Simulation summary

## InGa3BSb5 (space group R3m)
DFT-HSE06 results
electronic density of states near the Fermi level (within about 0.2 eV): 0.028 states/eV per atom

## BeCuAgGeTe4 (space group I-4)
r2SCAN+SOC results
electronic density of states near the Fermi level (within about 0.2 eV): 0.143 states/eV per atom

## Ti2Cu3 (space group C2/m, no. 12), in the Ti2Pd3 lattice
DFT-r2SCAN results
electronic density of states near the Fermi level (within about 0.2 eV): 1.099 states/eV per atom
direction-averaged Drude plasma frequency: 2.954 eV
orientation-averaged ρλ product: 14.67 10⁻¹⁶ Ω m²

## Cu2Te2S (space group C2/m, no. 12)
DFT-r2SCAN results
electronic density of states near the Fermi level (within about 0.2 eV): 0.431 states/eV per atom

## TiV2WN4 (space group P3m1, no. 156)
rev-vdW-DF2 results
electronic density of states near the Fermi level (within about 0.2 eV): 0.327 states/eV per atom

## TiC (space group P6/mmm, no. 191), in the TiO lattice
DFT (LDA) results
electronic density of states near the Fermi level (within about 0.2 eV): 0.665 states/eV per atom

## Au2Cu2SnSb (space group I4mm, no. 107)
LAK results
electronic density of states near the Fermi level (within about 0.2 eV): 0.284 states/eV per atom

## In3Te4 (space group R-3m, no. 166), biaxially strained by -1% in the (0001) plane
r2SCAN+D3(BJ) results
electronic density of states near the Fermi level (within about 0.2 eV): 0.199 states/eV per atom
strain energy: 1.526 meV atom⁻¹
half-trace of the in-plane stress tensor (compression negative): -0.880 GPa

## Mg2Ge (space group P4/nmm, no. 129)
DFT-r2SCAN results
electronic density of states near the Fermi level (within about 0.2 eV): 0.245 states/eV per atom
polycrystalline shear modulus in the Voigt-Reuss-Hill approximation: 33.50 GPa
Hill Young's modulus E_H: 83.72 GPa
relative energy vs. the Fm-3m polymorph: 127.0 meV atom⁻¹
isotropic Poisson ratio (VRH): 0.249
longitudinal sound speed in the polycrystalline material: 5.499 km s⁻¹
expt.: Mg2Ge (Fm-3m): shear modulus = 46.8 GPa (Voigt average from measured stiffnesses)

## TaMoCN (space group Imm2, no. 44)
DFT-HSE06 results
electronic density of states near the Fermi level (within about 0.2 eV): 0.040 states/eV per atom

## MgHf2C (space group R-3m, no. 166)
DFT-PBEsol results
electronic density of states near the Fermi level (within about 0.2 eV): 0.460 states/eV per atom
average electron speed at the Fermi level: 3.635 10⁵ m/s
polycrystalline shear modulus in the Voigt-Reuss-Hill approximation: 38.35 GPa
Hill Young's modulus E_H: 102.2 GPa
elastic stiffness constant C11: 254.6 GPa
elastic stiffness constant C12: 54.39 GPa

## GaAl2P3 (space group Immm, no. 71)
WC results
electronic density of states near the Fermi level (within about 0.2 eV): 0.435 states/eV per atom

## InZn4Al2 (space group C2/m)
DFT (LDA) results
electronic density of states near the Fermi level (within about 0.2 eV): 0.330 states/eV per atom

## ordered W0.5Mo0.5Pt2 (space group P4/mmm, no. 123), uniaxial [001] strain of +0.8%
DFT-HSE06 results
electronic density of states near the Fermi level (within about 0.2 eV): 0.528 states/eV per atom
strain energy: 0.579 meV atom⁻¹
σ_uniaxial (tensile > 0): 2.140 GPa

## Ni2In3 (space group P-3m1, no. 164), biaxially strained by -1% in the (11-20) plane
r2SCAN+rVV10 results
electronic density of states near the Fermi level (within about 0.2 eV): 0.311 states/eV per atom
strain energy: 2.331 meV atom⁻¹
half-trace of the in-plane stress tensor (compression negative): -2.136 GPa

## AgCoP (space group P4/nmm)
DFT-r2SCAN results
electronic density of states near the Fermi level (within about 0.2 eV): 0.500 states/eV per atom
spin polarisation in the vicinity of the Fermi level: 50.67 %
maximum spin magnetic moment on a single atom: 0.625 Bohr magnetons